Computed values

antiferroelectric potassium cyanide, (001) surface, 10.5 Å thick film; r2SCAN+rVV10 (remark: doubtful: it includes the strain energy of another functional's geometry); specific surface energy: 0.36 J m-2
TaMgN2 (space group I41/amd), (101) surface, 3.8 Å thick film; DFT-r2SCAN; specific surface energy: 2.54 J m-2
NbVB (space group I4/mmm), (001) surface, 13.0 Å film; DFT-HSE06 (remark: doubtful: it includes the strain energy of another functional's geometry); specific surface energy: 3.29 J m-2
NiIrY2 (space group P21/m), (100) surface, 5.2 Å thick film; optPBE-vdW (remark: doubtful: it includes the strain energy of another functional's geometry); specific surface energy: 1.06 J m-2
Ir2Nb2Mg (space group P4/mbm), (100) surface, 15.3 Å thick film; DFT-HSE06 (remark: doubtful: it includes the strain energy of another functional's geometry); specific surface energy: 2.71 J m-2
InPdPtSc (space group F-43m), (110) surface, 9.2 Å thick film; TM (remark: doubtful: it includes the strain energy of another functional's geometry); specific surface energy: 1.50 J m-2
SnAlTi4C2 (space group P-6m2), (11-20) surface, 7.7 Å thick film; DFT-HSE06 (remark: doubtful: it includes the strain energy of another functional's geometry); specific surface energy: 2.39 J m-2
TbTi2Ga4 (space group I4/mmm), (101) surface, 12.6 Å film; DFT-PBEsol; specific surface energy: 1.51 J m-2
CrInCs2I6 (space group Fm-3m), (110) surface, 16.6 Å thick film; DFT-r2SCAN (remark: not the ground state); specific surface energy: 0.14 J m-2
MgIr4 (space group I4/m), (110) surface, 17.2 Å film; DFT-PBEsol; specific surface energy: 3.41 J m-2
Ta4NbGe3 (space group I4/mcm), (100) surface, 10.1 Å film; DFT-HSE06 (remark: doubtful: it includes the strain energy of another functional's geometry); specific surface energy: 2.70 J m-2
La2SbSe (space group R-3m), (11-20) surface, 4.4 Å thick film; DFT-r2SCAN; specific surface energy: 0.88 J m-2